compound	space group	theory	net spin moment [μB per atom]
CoFe2	Cmcm	r2SCAN	2.42
ilmenite-type MnGeO3	R-3	PBEsol+U	0.00